Computed values

We ran transition-state theory on r²SCAN+rVV10 on the reaction SiH3CH3(g) → SiH2CH3* + H* (dissociative adsorption) at the two atoms of one dimer (bare Si and bare Si) on clean strained Si(001)-(2×1), ε_∥ = −1.5% (surface cell area 2.29 nm²) (remark: this method missed its lab check on barriers) and found that its log10 of the rate of crossing the barrier in s⁻¹ (from the gas at 1 Torr, per free site, 400 °C) is 3.5, its log10 of the rate of crossing the barrier in s⁻¹ (from the gas at 1 Torr, per free site, 600 °C) is 3.1, its log10 of the rate of crossing the barrier in s⁻¹ (from the gas at 1 Torr, per free site, 800 °C) is 3.0, its log10 of the rate of crossing the barrier in s⁻¹ (from the gas at 1 Torr, per free site, 1000 °C) is 2.9, its log10 of the rate constant of crossing the barrier in s⁻¹ (from the adsorbed state, 400 °C) is 10.0 and its log10 of the rate constant of crossing the barrier in s⁻¹ (from the adsorbed state, 600 °C) is 10.4.
When the etch step (*O)2SiF2 + MeOH(g) → (*O)SiF2(OCH3) + *OH (MeOH breaking the Si-O back bond) on SiO2(0001) (α-quartz, 9.7 geminal SiOH/nm²) (1.44 nm² supercell) is calculated with transition-state theory on HSE06-D3(BJ)//r²SCAN+rVV10 (remark: r2SCAN+rVV10 missed its lab check on barriers; a higher saddle may lie on the way), the log10 of the rate of crossing the barrier in s⁻¹ (from the gas at 1 Torr, per free site, 250 °C) is -4.9, the log10 of the rate of crossing the barrier in s⁻¹ (from the gas at 1 Torr, per free site, 600 °C) is -2.5, the log10 of the rate constant of crossing the barrier in s⁻¹ (from the adsorbed state, 25 °C) is -10.2, the log10 of the rate constant of crossing the barrier in s⁻¹ (from the adsorbed state, 250 °C) is -1.0 and the log10 of the rate constant of crossing the barrier in s⁻¹ (from the adsorbed state, 600 °C) is 3.9.